Computed values

compound  system  functional  remark  log10 of the equilibrium fractional coverage by the intact molecule, ignoring reactions (250 °C)
amorphous SiO2 with 4.1 OH per nm²  dichlorobis(cyclopentadienyl)hafnium adsorbed on a full inhibitor layer of bis(dimethylamino)dimethylsilane (bound by SiMe2(NMe2)2 + H* → SiC4H12N* + C2H7N; 2.1 per nm²), less one molecule per cell,, 1.45 nm² cell, gas at 10 Pa  transition-state theory on optB88-vdW//r2SCAN+rVV10  not checked against measurements; one patch of a glass that a learned potential made; the reference layer relaxed to a lower form; the slab has a lower form; with estimated vibrations  -3.9